N interstitial at the coincidence-lattice interface between Al$_3$Sc(111) and Ti(0001), areal solute density 1/0.87 nm⁻², commensurate 1:4 surface cells, θ = 0°, ε(Ti) = -1.6%, -1.6%
functional: r²SCAN
remark: not checked against measurements; an idealized interface, with no sites tried inside the Ti; a lower, rearranged form isn't counted; the conductor would break within itself first
E$_{seg}$,FS (interstitial site in bulk Al$_3$Sc, solute on the Al$_3$Sc fracture surface, negative if favourable): -0.69 eV